Within HSE06-D3(BJ)//r²SCAN+rVV10 with a ωB97M-V cluster correction, the etch step (*Ge)GeF3 + H2O(g) → *GeH + GeF3(OH)(g) (H2O breaking the last Ge-Ge back bond) on Ge(111):H (1 H per top Ge) (1.25 nm² slab model) (remark: r2SCAN+rVV10 missed its lab check on barriers) is found to have an E(TS) − E(adsorbed reactants) of 2.51 eV, a TS energy relative to isolated reactants of 2.18 eV, a backward barrier from the surface-bound products of 1.77 eV and an overall reaction barrier, taken as the greatest climb from any state to a later one on the energy profile including desorption of 2.51 eV.
N₂ on the Al/Cu-terminated η2-CuAl(001) surface, with a the longest and b the shortest cell axis was studied in rev-vdW-DF2 (remark: this method missed its lab check on binding energies), where its harmonic Gibbs free energy of adsorption at 10 Pa and 200 °C equals 0.83 eV, its harmonic Gibbs free energy of adsorption at 10 Pa and 300 °C equals 1.04 eV and its harmonic Gibbs free energy of adsorption at 10 Pa and 400 °C equals 1.24 eV.